Computed values

compound  space group  system  theory  remark  result
Ca5Au4  P21/c  r2SCAN structure, axes c < a < b  LAK + Boltzmann transport with a constant mean free path  the same calculation in r2SCAN missed its lab check  direction-averaged ordinary low-field Hall coefficient R_H at 295 K (negative for electrons) -2.21 ×10⁻¹⁰ m³/C
Sc2Pt3Si2  Pbam, orthorhombic  crystal structure from r2SCAN, cell edges c, a, b in order of increasing length  r2SCAN + Boltzmann transport with a constant mean free path  this method missed its lab check; the mean Hall coefficient's sign depends on the scattering that is assumed; the bands' parts of the mean Hall coefficient nearly cancel, so unequal scattering could change even its sign; so anisotropic that a polycrystal's value can lie far from the mean  ordinary Hall coefficient R_0 at 295 K in a weak field parallel to a (negative for electron-like carriers) 19.1 ×10⁻¹⁰ m³/C; ordinary Hall effect (OHE) coefficient in a weak b-axis magnetic field at 295 K (negative for electrons) -18.8 ×10⁻¹⁰ m³/C; ordinary Hall resistivity per unit field ρ_H/B at 295 K for weak B along c (negative for electron-like conduction) -17.1 ×10⁻¹⁰ m³/C; direction-averaged ordinary low-field Hall coefficient R_H at 295 K (negative for electrons) -5.56 ×10⁻¹⁰ m³/C
Heusler ScNi2Sn  -  -  RPBE + Boltzmann transport with electron-phonon scattering  the same calculation in r2SCAN missed its lab check on Hall coefficients for a constant mean free path  normal Hall coefficient at 295 K (low field, negative for n-type conduction) 5.72 ×10⁻¹⁰ m³/C; lattice-scattering-limited Hall mobility at 295 K 13 cm² V⁻¹ s⁻¹
NiAs-type NbS  P63/mmc, hexagonal  r2SCAN lattice parameters and atomic positions  LAK + Boltzmann transport with a constant relaxation time  the same calculation in r2SCAN missed its lab check on Hall coefficients for a constant mean free path; the lattice has imaginary phonons at 295 K in one or more functionals  ordinary Hall coefficient R_0 at 295 K in a weak field parallel to a (negative for electron-like carriers) -2.53 ×10⁻¹⁰ m³/C; ordinary Hall resistivity per unit field ρ_H/B at 295 K for weak B along c (negative for electron-like conduction) -1.08 ×10⁻¹⁰ m³/C; direction-averaged ordinary low-field Hall coefficient R_H at 295 K (negative for electrons) -2.05 ×10⁻¹⁰ m³/C
Ti2C  Fd-3m  r2SCAN structure  HSE06 + Boltzmann transport with a constant relaxation time  the same calculation in r2SCAN missed its lab check on Hall coefficients for a constant mean free path  normal Hall coefficient at 295 K (low field, negative for n-type conduction) 0.530 ×10⁻¹⁰ m³/C
ScPt2Si  Cmcm, orthorhombic  r2SCAN-relaxed structure, a < c < b  r2SCAN + SOC + Boltzmann transport with a constant mean free path  the same calculation in r2SCAN missed its lab check; a component's sign depends on the scattering that is assumed; so anisotropic that a polycrystal's value can lie far from the mean  ordinary Hall coefficient R_0 at 295 K in a weak field parallel to a (negative for electron-like carriers) -4.26 ×10⁻¹⁰ m³/C; ordinary Hall effect (OHE) coefficient in a weak b-axis magnetic field at 295 K (negative for electrons) 2.69 ×10⁻¹⁰ m³/C; ordinary Hall resistivity per unit field ρ_H/B at 295 K for weak B along c (negative for electron-like conduction) 2.94 ×10⁻¹⁰ m³/C; direction-averaged ordinary low-field Hall coefficient R_H at 295 K (negative for electrons) 0.458 ×10⁻¹⁰ m³/C
MgNiGe  Pnma, orthorhombic  r2SCAN cell and atomic positions, with c > a > b  HSE06 + Boltzmann transport with a constant relaxation time  the same calculation in r2SCAN missed its lab check on Hall coefficients for a constant mean free path; the mean Hall coefficient's sign depends on the scattering that is assumed; so anisotropic that a polycrystal's value can lie far from the mean  ordinary Hall coefficient R_0 at 295 K in a weak field parallel to a (negative for electron-like carriers) 2.24 ×10⁻¹⁰ m³/C; ordinary Hall effect (OHE) coefficient in a weak b-axis magnetic field at 295 K (negative for electrons) 0.423 ×10⁻¹⁰ m³/C; ordinary Hall resistivity per unit field ρ_H/B at 295 K for weak B along c (negative for electron-like conduction) 1.21 ×10⁻¹⁰ m³/C; direction-averaged ordinary low-field Hall coefficient R_H at 295 K (negative for electrons) 1.29 ×10⁻¹⁰ m³/C
CaSb2  P21/m  r2SCAN structure, axes b < a < c  LAK + Boltzmann transport with a constant mean free path  the same calculation in r2SCAN missed its lab check; without dispersion, so weakly bound layers or chains may lie too far apart; a component's sign depends on the scattering that is assumed; so anisotropic that a polycrystal's value can lie far from the mean  direction-averaged ordinary low-field Hall coefficient R_H at 295 K (negative for electrons) 1.25 ×10⁻¹⁰ m³/C